Computed values

hexagonal Rh6HfSi4 [P-6m2], Ru_Rh (5-fold site), 1-in-18 replacement / DFT-LDA / N(E) within ~0.4 eV of EF: 0.415 states/eV per atom
trigonal TiHf2S2Se4 [P-3m1], Nb_Hf, 1-in-8 replacement / rev-vdW-DF2 / N(E) within ~0.4 eV of EF: 0.378 states/eV per atom
monoclinic HfSe3 [P2_1/m], Bi_Se (site 2 of 3), 1-in-24 replacement / rVV10 / N(E) within ~0.4 eV of EF: 0.230 states/eV per atom
monoclinic PdIrLa4Te2 [P2/m], Te_Ir^{×}, 32-atom host supercell / HSE / N(E) within ~0.4 eV of EF: 0.531 states/eV per atom
rhombohedral Sc2GeN [R-3m], V_Ge^{×}, 28-atom host supercell / r²SCAN / N(E) within ~0.4 eV of EF: 0.378 states/eV per atom
trigonal NbTiZr4N6 [P3m1], V_Ti^{×}, 48-atom host supercell / r²SCAN / N(E) within ~0.4 eV of EF: 0.322 states/eV per atom
hexagonal BiPt2Sb [P-6m2], V_Bi^{×}, 32-atom host supercell / HSE03 / N(E) within ~0.4 eV of EF: 0.453 states/eV per atom
trigonal Ga6RuSr2 [P-3] / HISS / N(E) within ~0.4 eV of EF: 0.307 states/eV per atom
NbW3S6Se2 [Imm2], As substituting for Se, 1 in 4 / rVV10 / N(E) within ~0.4 eV of EF: 0.459 states/eV per atom
ScNi6Si6 [P6/mmm] / rSCAN / N(E) within ~0.4 eV of EF: 0.466 states/eV per atom
Zr3N [P-31c] / DFT-LDA / N(E) within ~0.4 eV of EF: 0.865 states/eV per atom
tetragonal Al3Co2Ir [P4/mmm] / GGA-PBEsol / N(E) within ~0.4 eV of EF: 0.379 states/eV per atom / near-EF spin polarization: 8.99 % / largest atomic spin magnetic moment: 0.141 μ_B
tetragonal OsCs3O4 [I4/mmm], V_Cs^{×} (4-fold site), 32-atom host supercell / GGA-PBEsol / N(E) within ~0.4 eV of EF: 0.527 states/eV per atom / near-EF spin polarization: 38.35 % / total spin magnetic moment of the cell: 2.992 μ_B / largest atomic spin magnetic moment: 0.408 μ_B
α-SnO, Sb_Sn, Sb doping level: 25% / r2SCAN+rVV10 / N(E) within ~0.4 eV of EF: 0.204 states/eV per atom
hexagonal Ti3AsSe3 [P6_3/m] / r2SCAN+SOC / N(E) within ~0.4 eV of EF: 0.667 states/eV per atom
orthorhombic Mo2V3NbSi4 [Amm2] / vdW-DF / N(E) within ~0.4 eV of EF: 0.781 states/eV per atom
monoclinic Mo2WTaN4 [C2], W_Mo^{×} (site 2 of 2), 24-atom host supercell / r²SCAN / N(E) within ~0.4 eV of EF: 0.493 states/eV per atom
A15 Mo3Sn [Pm-3n] / AM05 / N(E) within ~0.4 eV of EF: 0.589 states/eV per atom
Cr3Si-type PtTi3, Al_Ti, 1-in-24 replacement / GGA-PBEsol / N(E) within ~0.4 eV of EF: 1.152 states/eV per atom
hexagonal Al5W [P6_322], Pt_Al (site 3 of 3), 1-in-30 replacement / GGA-PBEsol / N(E) within ~0.4 eV of EF: 0.252 states/eV per atom
triclinic Sn4GaAu5 [P1], As_Sn (site 2 of 4), 1-in-12 replacement / GGA-PBEsol / N(E) within ~0.4 eV of EF: 0.387 states/eV per atom
trigonal Nb2ScBa3O9 [P-3m1], Cs_Ba (site 2 of 2), 1-in-6 replacement / GGA-PBEsol / N(E) within ~0.4 eV of EF: 0.163 states/eV per atom
Sc3In2Te6 [C2/m] / DFT-LDA / N(E) within ~0.4 eV of EF: 0.298 states/eV per atom
CaIr2In7 [I4/mmm] / GGA-PBEsol / N(E) within ~0.4 eV of EF: 0.501 states/eV per atom